| Crystal | Symmetry | System | Theory | Remark | Defect formation energy [eV] |
|---|---|---|---|---|---|
| tetragonal phosphonium bromide (PH4Br) | P4/nmm, no. 129 | neutral bromine vacancy, pure-element reservoirs, 48-atom supercell | SCAN+rVV10 | doubtful: it includes the strain energy of another functional's geometry | 4.15 |
| trigonal La6In2Al | P31m, no. 157 | neutral aluminum-on-indium antisite, pure-element reservoirs, 27-atom supercell | PET-OMAD-S (machine-learned potential) | doubtful: it relaxed to a cell whose proportions differ from the given one's by over 8% | 0.36 |
| triclinic Ga3Al2PAs4 | P1, no. 1 | neutral aluminum vacancy (next to 4 As), pure-element reservoirs, 30-atom supercell | PET-OMat-S+D3(BJ) (machine-learned potential) | - | 3.57 |
| monoclinic ordered Mg0.5Zn0.5O | P2/m, no. 10 | neutral oxygen vacancy (next to 5 Mg and 1 Zn), pure-element reservoirs, 32-atom supercell | HSE06 | doubtful: it includes the strain energy of another functional's geometry | 6.17 |
| tetragonal LaNiSb2 | P4/nmm, no. 129 | neutral antimony-on-nickel antisite, pure-element reservoirs, 32-atom supercell | PBEsol | - | 1.92 |
| monoclinic Pt3SnSeS7 | Cm, no. 8 | neutral sulfur vacancy (site 4 of 7), pure-element reservoirs, 24-atom supercell | PET-MAD-S 1.6+D3(BJ) (machine-learned potential) | - | 2.76 |
| ScAu2Al | Fm-3m | neutral Au vacancy, 32-atom cell, from the pure elements | mBEEF | doubtful: it includes the strain energy of another functional's geometry | 1.40 |
| In6GaN7 | Imm2 | neutral In interstitial, 28-atom cell, from the pure elements | PBEsol+D3(BJ) | doubtful: it includes the strain energy of another functional's geometry | 5.32 |